Task: estimate the optB86b-vdW+U result for HfTa2O6 [P-3m1].
Answer: density of states N(E) averaged over approximately E_F ± 0.2 eV 0.280 states/eV per atom

Q: What does DFT (PBEsol) give for TaVS5 [Pm] (at 2.5 gigapascals)?
A: The density of states N(E) averaged over approximately E_F ± 0.2 eV is 0.452 states/eV per atom.

Task: estimate the DFT (PBEsol) result for W3MoCrN5 [P3m1] (-1% [0001] uniaxial strain).
Answer: density of states N(E) averaged over approximately E_F ± 0.2 eV 0.633 states/eV per atom, spin polarization near E_F 16.85 %, energy relative to the unstrained structure 2.011 meV atom⁻¹ and uniaxial stress (tension positive) -6.425 GPa

Q: What does DFT (PBEsol) give for Ni6SiTe2 [I4mm]?
A: The density of states N(E) averaged over approximately E_F ± 0.2 eV is 0.582 states/eV per atom.

Q: What does rev-vdW-DF2 give for SnGe5 [Imm2] (ε_biax = +2.4% in the (100) plane, all other strains zero)?
A: The density of states N(E) averaged over approximately E_F ± 0.2 eV is 0.083 states/eV per atom, the energy relative to the unstrained structure is 11.27 meV atom⁻¹ and the ⟨σ_∥⟩ (tension positive) is 2.721 GPa.

Q: What does r²SCAN+rVV10 give for LiCuH2 [P4/mmm]?
A: The density of states N(E) averaged over approximately E_F ± 0.2 eV is 0.053 states/eV per atom.

Task: estimate the vdW-DF-cx result for AuAg2Cd [Fm-3m].
Answer: density of states N(E) averaged over approximately E_F ± 0.2 eV 0.274 states/eV per atom and mean magnitude of the group velocity on the Fermi surface 13.64 10⁵ m/s

Q: What does DFT (PBE) give for CrRuCl6 [R3]?
A: The density of states N(E) averaged over approximately E_F ± 0.2 eV is 0.792 states/eV per atom, the spin polarization near E_F is 98.63 % and the largest single-site spin moment (m_max) is 3.118 μ_B.

Task: estimate the DFT (PBEsol) result for Ru2Pt [C2/m] (+4.5% shear strain between [001] and [010]).
Answer: density of states N(E) averaged over approximately E_F ± 0.2 eV 0.937 states/eV per atom, energy relative to the unstrained structure 12.72 meV atom⁻¹ and shear stress σ_s 6.532 GPa

Q: What does DFT (PBE) give for HTT La2NiO4?
A: The density of states N(E) averaged over approximately E_F ± 0.2 eV is 0.265 states/eV per atom, the spin polarization near E_F is -47.77 % and the largest single-site spin moment (m_max) is 0.517 μ_B.
As measured, La2NiO4 (phase not stated) has an ordered moment of 1.68 μB (for Ni, neutron diffraction).

Task: estimate the DFT (PBE) result for Cu3Au3Sn2 [R-3m].
Answer: density of states N(E) averaged over approximately E_F ± 0.2 eV 0.267 states/eV per atom

Q: What does LDA (VWN) give for MoSnTe4 [P-6m2]?
A: The density of states N(E) averaged over approximately E_F ± 0.2 eV is 0.397 states/eV per atom.

Q: What does r2SCAN meta-GGA give for a sheet of NbS2?
A: The density of states N(E) averaged over approximately E_F ± 0.2 eV is 0.567 states/eV per atom.

Task: estimate the r2SCAN meta-GGA result for HfWN2 [P-6m2] ((10-10) in-plane biaxial strain of +1%).
Answer: density of states N(E) averaged over approximately E_F ± 0.2 eV 0.097 states/eV per atom, energy relative to the unstrained structure 4.461 meV atom⁻¹ and ⟨σ_∥⟩ (tension positive) 6.494 GPa

Q: What does DFT (PBEsol) give for HgTl2Te4 [I-4] (on the lattice of HgIn2Te4)?
A: The density of states N(E) averaged over approximately E_F ± 0.2 eV is 0.048 states/eV per atom.

Task: estimate the DFT (PBE) result for In [I4/mmm].
Answer: density of states N(E) averaged over approximately E_F ± 0.2 eV 0.439 states/eV per atom and mean magnitude of the group velocity on the Fermi surface 15.32 10⁵ m/s